Calculated properties

Q: What does r2SCAN give for LaGa2Al2 (I4/mmm)?
A: The cell volume per atom is 20 A^3/atom.

Q: What does r2SCAN+rVV10 give for Cs3LiPa3Se8 (R-3m)?
A: The cell volume per atom is 34 A^3/atom.

Q: What does r2SCAN give for Y2MgRh4P3 (P-4m2)?
A: The cell volume per atom is 16 A^3/atom.

Q: What does r2SCAN give for Sr3Pt8Ge (R3m)?
A: The cell volume per atom is 20 A^3/atom.

Q: What does r2SCAN give for Mg6NiRh5 (Immm)?
A: The cell volume per atom is 15 A^3/atom.

Q: What does r2SCAN give for Mn3C2 (R-3c)?
A: The cell volume per atom is 10 A^3/atom.

Q: What does r2SCAN+rVV10 give for BaPbSnBr6 (P42nm)?
A: The cell volume per atom is 39 A^3/atom.

Q: What does r2SCAN give for AgAsOSe (P21)?
A: The cell volume per atom is 21 A^3/atom.

Q: What does r2SCAN give for HfPd7Au4 (P-1)?
A: The cell volume per atom is 16 A^3/atom.

Q: What does r2SCAN+rVV10 give for C24H32N2O4 (P-1)?
A: The cell volume per atom is 8 A^3/atom.

Q: What does r2SCAN give for Li4PdHgSn2 (P-4m2)?
A: The cell volume per atom is 17 A^3/atom.

Task: estimate the r2SCAN result for LaCu2ZnAl (I-4m2).
Answer: cell volume per atom 18 A^3/atom

Task: estimate the r2SCAN result for Fe4CoIr (C2/m).
Answer: cell volume per atom 12 A^3/atom

Task: estimate the r2SCAN result for Fe10Si (C2/m).
Answer: cell volume per atom 12 A^3/atom

Task: estimate the r2SCAN result for BaIn2Sn8 (C2/m).
Answer: cell volume per atom 30 A^3/atom

Task: estimate the r2SCAN result for Ni4AuZn5 (P4/mmm).
Answer: cell volume per atom 12 A^3/atom